Computed values

At the PBEsol level, BeMg2TeSeS (Cm) shows an energy of mixing from BeMg2Te2Se and BeMg2SeS2 in the Cm structure of -16.76 meV/atom.